{"formula": "CsK2SbO4", "sg": "I-42m", "case": "P = 5 GPa", "xc": "r²SCAN", "lowest optical phonon at the zone centre (negative if imaginary) [cm⁻¹]": 72.87, "mean electronic relative permittivity": 2.827, "long-wavelength refractive index (mean over directions)": 1.681, "birefringence (extraordinary less ordinary index)": -0.010}
{"formula": "ZnInAsSe", "sg": "R3m", "xc": "GGA-PBEsol", "lowest optical phonon at the zone centre (negative if imaginary) [cm⁻¹]": 44.79}
{"formula": "Pt6In2N", "sg": "Fm-3m", "xc": "SOGGA", "lowest optical phonon at the zone centre (negative if imaginary) [cm⁻¹]": 20.74}
{"formula": "CsTaTeO6", "sg": "P312", "xc": "r²SCAN", "lowest optical phonon at the zone centre (negative if imaginary) [cm⁻¹]": 52.77, "mean electronic relative permittivity": 3.132, "long-wavelength refractive index (mean over directions)": 1.770, "birefringence (extraordinary less ordinary index)": -0.289}
{"formula": "Ag2Sb", "sg": "Fm-3m", "xc": "HSE", "lowest optical phonon at the zone centre (negative if imaginary) [cm⁻¹]": 80.73}
{"formula": "HfIn2Al", "sg": "I-4m2", "xc": "PET-OMat-S (machine-learned potential)", "lowest optical phonon at the zone centre (negative if imaginary) [cm⁻¹]": 72.21}
{"formula": "AuSiAs", "sg": "R3m", "case": "uniaxially strained by -3% along [11-20]", "xc": "r²SCAN", "lowest optical phonon at the zone centre (negative if imaginary) [cm⁻¹]": 83.00, "mean electronic relative permittivity": 11.69, "long-wavelength refractive index (mean over directions)": 3.420}
{"formula": "Ag2GeS3", "sg": "Cc", "case": "ε_biax = +1% in the (010) plane", "xc": "PET-OMAD-S (machine-learned potential)", "lowest optical phonon at the zone centre (negative if imaginary) [cm⁻¹]": 28.95}
{"formula": "CsRbAg2S2", "sg": "P4mm", "xc": "GGA-PBEsol", "lowest optical phonon at the zone centre (negative if imaginary) [cm⁻¹]": 48.42}
{"formula": "PbSiO4", "sg": "P2/c", "xc": "r²SCAN", "lowest optical phonon at the zone centre (negative if imaginary) [cm⁻¹]": 100.8, "mean lattice thermal conductivity at 300 K [W/(m K)]": 11.26, "mean lattice thermal conductivity at 300 K with a single isotope of each element [W/(m K)]": 11.30}
{"formula": "GeIBr", "sg": "Pmn21", "xc": "r2SCAN+rVV10", "lowest optical phonon at the zone centre (negative if imaginary) [cm⁻¹]": 38.18}
{"formula": "Nb4CuSn", "sg": "I422", "case": "constrained to the Nb4CuGa lattice", "xc": "HSE", "lowest optical phonon at the zone centre (negative if imaginary) [cm⁻¹]": 96.44}
{"formula": "cubic Hf3N4", "sg": "I-43d", "case": "+3% uniaxial strain along [110], other dimensions held", "xc": "GGA-PBEsol", "lowest optical phonon at the zone centre (negative if imaginary) [cm⁻¹]": 87.65}
{"formula": "Ni3Co2Cu", "sg": "P-3m1", "case": "constrained to the Ti3Co2Cu lattice", "xc": "PET-OMat-S (machine-learned potential)", "lowest optical phonon at the zone centre (negative if imaginary) [cm⁻¹]": 48.68}
{"formula": "WRuPtNi", "sg": "I-4m2", "xc": "PET-OMat-S (machine-learned potential)", "lowest optical phonon at the zone centre (negative if imaginary) [cm⁻¹]": 125.4}
{"formula": "La2Pt2Hg", "sg": "Immm", "xc": "r²SCAN", "remark": "doubtful: it relaxed to a cell whose proportions differ from the given one's by over 8%", "lowest optical phonon at the zone centre (negative if imaginary) [cm⁻¹]": 23.21}
{"formula": "Sc6GaN7", "sg": "Immm", "xc": "GGA-PBEsol", "lowest optical phonon at the zone centre (negative if imaginary) [cm⁻¹]": 85.38}
{"formula": "PbZn4S4Te", "sg": "R3m", "xc": "MACE-MPA-0 (machine-learned potential)", "lowest optical phonon at the zone centre (negative if imaginary) [cm⁻¹]": 11.06}
{"formula": "Ga2Se2S", "sg": "Cm", "xc": "rVV10", "lowest optical phonon at the zone centre (negative if imaginary) [cm⁻¹]": 19.93}
{"formula": "Hg2SnSiSb4", "sg": "I-4", "xc": "SevenNet-0 (machine-learned potential)", "lowest optical phonon at the zone centre (negative if imaginary) [cm⁻¹]": 24.19}
{"formula": "Zr3C2", "sg": "P-3m1", "case": "ε_biax = +0.75% in the (11-20) plane", "xc": "PET-MAD-S 1.6 (machine-learned potential)", "lowest optical phonon at the zone centre (negative if imaginary) [cm⁻¹]": 116.5}
{"formula": "indium(II) telluride", "sg": "Pnnm", "xc": "GGA-PBEsol", "lowest optical phonon at the zone centre (negative if imaginary) [cm⁻¹]": 18.55}
{"formula": "InGa5Bi6", "sg": "P3m1", "xc": "r²SCAN", "lowest optical phonon at the zone centre (negative if imaginary) [cm⁻¹]": 20.13}
{"formula": "MnAl", "sg": "Pm-3m", "case": "-1% biaxial strain in the (111) plane", "xc": "GGA-PBEsol", "lowest optical phonon at the zone centre (negative if imaginary) [cm⁻¹]": 340.4}
{"formula": "sulfur(VI) oxide", "sg": "P21/c", "case": "ε_biax = +2% in the (010) plane", "xc": "rVV10", "lowest optical phonon at the zone centre (negative if imaginary) [cm⁻¹]": 40.63}
{"formula": "LaAgCdP2", "sg": "P3m1", "xc": "GGA-PBEsol", "lowest optical phonon at the zone centre (negative if imaginary) [cm⁻¹]": 71.62}
{"formula": "In2GaAlP3Sb", "sg": "Cm", "case": "+2% biaxial strain in the (001) plane", "xc": "r²SCAN", "lowest optical phonon at the zone centre (negative if imaginary) [cm⁻¹]": 63.91}
{"formula": "HfTi5Mo2Ga4", "sg": "C2/m", "case": "ε_biax = +1.6% in the (001) plane", "xc": "GGA-PBEsol", "lowest optical phonon at the zone centre (negative if imaginary) [cm⁻¹]": 84.21}
{"formula": "Li2TiCrS4", "sg": "P2/m", "xc": "r²SCAN", "lowest optical phonon at the zone centre (negative if imaginary) [cm⁻¹]": 129.7}
{"formula": "GeSbTe3", "sg": "R3m", "xc": "DFT-LDA", "lowest optical phonon at the zone centre (negative if imaginary) [cm⁻¹]": 54.91}
{"formula": "Sr2CdO3", "sg": "Immm", "xc": "MACE-MPA-0 (machine-learned potential)", "lowest optical phonon at the zone centre (negative if imaginary) [cm⁻¹]": 88.40}
{"formula": "CoAuP", "sg": "P4/nmm", "xc": "N12", "remark": "doubtful: it relaxed to a cell whose proportions differ from the given one's by over 8%", "lowest optical phonon at the zone centre (negative if imaginary) [cm⁻¹]": 57.90}